When tetragonal CuSnOS (P4/nmm, tetragonal) is calculated with MACE-MPA-0 (machine-learned potential) (remark: doubtful: it includes the strain energy of another functional's geometry), the formation energy from the elements is -0.54 eV/atom. When cubic ZrRu2Sn (Fm-3m, cubic) is calculated with GGA-PBEsol, the formation energy from the elements is -0.61 eV/atom. We ran r²SCAN on tetragonal TaAg5Zn4 (P4/mmm, tetragonal) and found that its C33 is 124.5 GPa, its C44 is 66.69 GPa, its Poisson's ratio νH in the Hill approximation is 0.362, its polycrystalline longitudinal sound velocity is 3.994 km s⁻¹, its polycrystalline transverse sound velocity is 1.857 km s⁻¹ and its Debye temperature from elastic constants is 247.6 K. When monoclinic CaFeOSe (P2_1, monoclinic) is calculated with r²SCAN, the formation energy from the elements is -1.85 eV/atom. When hexagonal Nb2V3N5 (P-6m2, hexagonal) is calculated with r²SCAN, the calculated energy band gap is 0.00 eV. We ran PBEsol+SOC on tetragonal Sr2CoPd3Ge4 (P-4m2, tetragonal) and found that its magnetic moment is 0.09 μB per atom. We ran DFT-LDA on orthorhombic BaCuSi2 (Cmcm, orthorhombic) and found that its average DOS within approximately ±0.2 eV of the Fermi level is 0.468 states/eV per atom. When cubic magnesium iron hydride (Mg2FeH6) (Fm-3m, cubic) (strained +2.25% in shear between [110] and [001]) is calculated with MACE-MPA-0 (machine-learned potential), the energy difference ΔE with respect to the unstrained lattice is 0.720 meV atom⁻¹ and the τ_shear is 1.423 GPa. When Mn2Fe5Ni (P4mm) is calculated with HSE (remark: doubtful: it includes the strain energy of another functional's geometry), the formation energy from the elements is 0.28 eV/atom. We ran PET-OMat-S (machine-learned potential) on orthorhombic NbAu (Pnma, orthorhombic) and found that its atomic volume is 18.0 Å³ per atom. We ran r²SCAN on monoclinic AgAuPbO2 (C2/c, monoclinic) and found that its polycrystalline transverse sound velocity is 1.235 km s⁻¹ and its Debye temperature from elastic constants is 158.4 K. We ran GGA-PBEsol on hexagonal Mn2Rh3Ge (P6_3/mmc, hexagonal) (remark: not the ground state) and found that its bulk modulus K is 180 GPa. When hexagonal Y3Co2Sn4 (P-6, hexagonal) is calculated with HSE, the atomic volume is 21.3 Å³ per atom. We ran AM05 on A15 Nb3Au (-2.4% biaxial strain parallel to (001)) and found that its average DOS within approximately ±0.2 eV of the Fermi level is 1.397 states/eV per atom. We ran HSE on tetragonal MnFe2PdNi2 (P4mm, tetragonal) (remark: doubtful: it relaxed to a cell whose proportions differ from the given one's by over 8%) and found that its average DOS within approximately ±0.2 eV of the Fermi level is 0.160 states/eV per atom, its spin polarisation near the Fermi level is 45.74 % and its largest atomic spin magnetic moment is 4.333 Bohr magnetons. When tetragonal CdHgTiSe4 (I-4, tetragonal) is calculated with GGA-PBEsol, the electron band mass is 0.57 mₑ.